First-principles data

Crystal; System; Theory; Remark; d_min(Au-Au) in the cluster [Å]; Shortest interatomic distance to N in the surface [Å]; Q_Bader of the cluster [e]; Hirshfeld net spin population N↑ − N↓ of the cluster [μB]; Adhesion energy from a single-point free-cluster reference at the supported geometry (positive if bound) [eV]
a 3-atom Au cluster on β-Si3N4(10-10) with 4.5 NH2 and 4.5 NH per nm²; lowest flat-lying form; r2SCAN+rVV10; may include a change of the surface itself; 2.60; 2.21; -0.33; 0.8; 3.59